Simulation summary

In2SeS in P-6m2, no. 187, +1.6% biaxial strain in (0001), no Poisson relaxation; SevenNet-l3i5+D3(BJ) (machine-learned potential); energy relative to the unstrained cell: 4.471 meV/atom; mean in-plane stress, positive in tension: 1.539 GPa
WRu4Ir in Amm2, no. 38, -1.2% axial strain in the [100] direction; revTPSS; calculated band gap: 0.00 eV